Task: estimate the MACE-MPA-0 (machine-learned potential) result for tetragonal lanthanum gold oxide (La2AuO2) in I4/mmm.
Answer: lowest optical phonon at the zone centre (negative if imaginary) 46.05 cm⁻¹

Task: estimate the DFT-r2SCAN result for hexagonal scandium cobalt aluminum germanide (Sc3CoAl3Ge2) in P-62m.
Answer: lattice constant a 6.630 Å, lattice constant c 3.966 Å, density 4.619 g/cm³, mean distance to the nearest neighbour 2.583 Å, shortest distance from Al to its first shell of neighbours 2.509 Å and longest distance from Al to its first shell of neighbours 2.663 Å